Simulation summary

ωB97M-V/SMD//B3LYP-D4 gives the In(OH)2(H2O)–OGa(OH)2(H2O) molecule in water (prior to attack on the bond marked by the dash) a In-O Wiberg bond order (bond to the leaving group) of 0.37, an intrinsic atomic orbital charge on the central In of 1.69 e, an intrinsic atomic orbital charge on the leaving O of -0.87 e, a HOMO energy of -10.788 eV and a LUMO energy (may be a diffuse state) of -0.016 eV.
ωB97M-V/SMD//B3LYP-D4 gives the first transition state in the aqueous cleavage of the In-O bond of In(OH)2(H2O)-OSn(OH)3 (a cluster model of an oxide of In, Ga, Zn or Sn, such as IGZO or ITO) by HF2⁻ (3 further explicit waters, etchant at 1 mol/L, a path on which the metal first binds the new group; at this point: In-F forms and H transfer) a In-O Wiberg bond order (bond to the leaving group) of 0.40, an intrinsic atomic orbital charge on the central In of 1.59 e, an intrinsic atomic orbital charge on the leaving O of -0.88 e and a In-F Wiberg bond order (forming bond) of 0.08.